Computed values

HSE run on Mo on Al's site near the interface of amorphous Al2O3 on amorphous InGa3Zn2O8, 0.0 Å into the amorphous InGa3Zn2O8 from interface 1, at a site bonded to 5 O (remark: one site in one model; shallow levels aren't counted) finished: stable defect charge at EF − EV = 0, with EV that of a-InGa3Zn2O8 = 3 e, q(EF = E_CBM), a-InGa3Zn2O8 = 1 e